Computed values

Formula	Symmetry	Functional	Atomic volume [Å³/atom]
ZrNb3O6	R-3	r²SCAN	14
Ba2Pt3SnO12	Cm	r²SCAN	14
Cs4CaPu3O12	R-3	r²SCAN+U	17
CoAlSi	F-43m	r²SCAN	14
ScZr3C2	P-3m1	r²SCAN	18
Hf3Pd2ZnAl3	P-62m	r²SCAN	17
BaCa6Mg2	C2/m	r²SCAN	41
Hf3TaSb	C2/m	r²SCAN	21